DFT results

Within r²SCAN+rVV10, Ag2S (No. 63) is found to have a density of 7.09 g/cm³, an energy above competing phases of -46 meV/atom and a cohesive energy of 3.25 eV/atom. Measurements on Ag2S (P21/c) find a cohesive energy of 3.03 eV per atom (heats of formation). Measurements on Ag2S (α, monoclinic, P21/c) find a density of 7.3 g/cm³.